crystal  theory  result
As for Si in plane 1 (site 1, with 2 Ge and 2 Si as neighbours) at a contact of amorphous Ti0.33(Si,Ge)0.67 on Si0.5Ge0.5, sample 2  HSE06 (VASP, unrelaxed)  segregation energy from the bulk -1.05 eV; shift of the electron barrier -0.321 eV
P-doped a-Ti₀.₅₀Si₀.₅₀/Si contact sample 7 (dopant on Si site 2, layer 2, coordination: 1 Ti + 4 Si)  HSE06 (VASP, unrelaxed, k points: 2)  segregation energy from the bulk -0.64 eV; shift of the electron barrier -0.310 eV
amorphous Zr₀.₅₀Si₀.₅₀ contact on Si (sample 2) with Sb at void site 2 of the film, next to 4 Zr and 5 Si atoms  HSE06 with spin–orbit coupling  segregation energy from the bulk -1.25 eV; shift of the electron barrier 0.05 eV
Sb-doped a-Co₀.₅₀Si₀.₅₀/Si contact sample 2 (dopant on Si site 4, layer 2, coordination: 1 Co + 4 Si)  HSE06 (VASP, unrelaxed, spin orbit: False)  segregation energy from the bulk -1.00 eV; shift of the electron barrier -0.550 eV
Sn-doped a-Ni₀.₅₀Si₀.₅₀/Si contact (sample 4, dopant on Si site 3 in plane 4, with 4 Si neighbors)  r²SCAN (VASP, unrelaxed, k points: 4, spin orbit: False)  segregation energy from the bulk -0.07 eV; shift of the electron barrier -0.012 eV
sulfur atom replacing silicon at film site 8, with 5 titanium and 3 silicon neighbours, in wide sample 9 of an amorphous Ti₀.₅₀Si₀.₅₀ contact to silicon  r²SCAN (VASP, relaxed)  segregation energy from the bulk -2.14 eV; shift of the electron barrier 0.01 eV; volume added by the dopant 8.22 Å³
Sn for Si in plane 1 (site 1, with 3 Ti and 3 Si as neighbours) at a contact of amorphous Ti0.50Si0.50 on Si, sample 11  r²SCAN (our DFT code, unrelaxed)  segregation energy from the bulk -0.46 eV; shift of the electron barrier -0.006 eV
Ga-doped a-Ti₀.₅₀Si₀.₅₀/Si contact sample 9 (dopant on Si site 4, layer 2, coordination: 2 Ti + 4 Si)  r²SCAN (VASP, relaxed, cutoff ev: 450, datasets: semicore)  segregation energy from the bulk -1.42 eV; shift of the electron barrier 0.089 eV; volume added by the dopant -0.838 Å³
As for Si in plane 1 (site 1, with 4 Si as neighbours) at a contact of amorphous Ni0.50Si0.50 on Si, sample 3  HSE06 with spin–orbit coupling  segregation energy from the bulk -1.11 eV; shift of the electron barrier -0.426 eV
Se-doped a-Pt₀.₅₀Si₀.₅₀/Si contact (sample 4, dopant on Si site 2 in plane 2, with 4 Si neighbors)  HSE06 with spin–orbit coupling  segregation energy from the bulk -1.60 eV; shift of the electron barrier -0.787 eV
Sn-doped a-Mo₀.₃₃Si₀.₆₇/Si contact (sample 2, dopant on Si site 1 in plane 2, with 4 Si neighbors)  r²SCAN (our DFT code, on VASP's structure)  segregation energy from the bulk -0.1 eV; shift of the electron barrier -0.04 eV
Ga_Si at the a-Ti₀.₅₀(Si,Ge)0.50/Si₀.₅Ge₀.₅ contact (sample 3, plane 2, site 2, neighbours: 2 Ge, 2 Si)  r²SCAN (VASP, relaxed)  segregation energy from the bulk -0.43 eV; shift of the electron barrier 0.190 eV; volume added by the dopant -4.84 Å³
P_Si point defect with 1 Ti, 2 Ge and 2 Si neighbours in amorphous Ti₀.₅₀(Si,Ge)0.50 at its contact with the Si₀.₅Ge₀.₅ substrate (site 2 of sample 15)  HSE06 with spin–orbit coupling  segregation energy from the bulk -0.83 eV; shift of the electron barrier -0.142 eV
Sb_Si on the film side of the a-Ti₀.₅₀(Si,Ge)0.50/Si₀.₅Ge₀.₅ contact (wide sample 4, site 22, neighbors: 7 Ti + 1 Ge + 1 Si)  HSE06 with spin–orbit coupling  segregation energy from the bulk -0.93 eV; shift of the electron barrier -0.015 eV
Sb_Si at the a-Ni₀.₅₀(Si,Ge)0.50/Si₀.₅Ge₀.₅ contact (sample 4, plane 5, site 2, neighbours: 3 Ge, 1 Si)  HSE06 with spin–orbit coupling  segregation energy from the bulk -0.68 eV; shift of the electron barrier -1.08 eV
As-doped a-Co₀.₅₀Si₀.₅₀/Si contact sample 2 (dopant on Si site 1, layer 1, coordination: 1 Co + 3 Si)  r²SCAN (VASP, relaxed)  segregation energy from the bulk -0.84 eV; shift of the electron barrier -0.210 eV; volume added by the dopant 4.09 Å³